Computed values

tetragonal GeHf2O8Sn [No. 119], under +2.25% shear between [110] and [001] / DFT (PBEsol) / energy relative to the unstrained cell: 1.261 meV/atom / shear stress: 1.478 GPa